With PBEsol on rescaled r2SCAN geometries, we obtain for cleavage fracture on a (001) plane decorated with In_Si substitutional defects in tetragonal moly disilicide in I4/mmm (C11b, In areal density 2.44 atoms/nm², i.e. 1 per 4 primitive cells of the cleavage plane, no net charge, cleavage between layers separated by 1.33 Å, symmetric Si termination) (remark: not checked against measurements; may be of another magnetic state) a change in unrelaxed cleavage energy per In atom with respect to the pristine crystal of -1.65 eV, a maximum traction under rigid separation (estimated at the r2SCAN peak-traction opening) of 30.7 GPa and a relative change in cohesive strength vs. the pure crystal (estimated at the r2SCAN peak-stress separation) of -14.4 %.